First-principles data

At the TASK level, wurtzite GaP (uniaxially strained by +1% along [1-100]) (remark: doubtful) shows a m_e* of 0.32 m_e. Measurements on GaP (F-43m) find an electron mass of 0.25 m_e (n-type, cyclotron mass, B along [100], pulsed-field cyclotron resonance).
According to DFT-PBEsol, Ni2GeSi2 (space group I4/mmm, #139) has an average volume per atom of 13.7 A^3/atom.
At the DFT-PBEsol level, rhombohedral BiAlO3 (space group R3c) shows a static dielectric constant of 52.8. When it is measured, the static permittivity is 94.2 (rhombohedral, ceramic, 298 K).
At the RPBE level, Cu3Au-type LiAu3 shows a G_Hill of 22.01 GPa, a VRH Young's modulus of 60.95 GPa, an elastic stiffness coefficient c11 of 103.3 GPa, an elastic stiffness coefficient c12 of 80.11 GPa, an elastic stiffness coefficient c44 of 33.79 GPa and a ν_VRH of 0.384.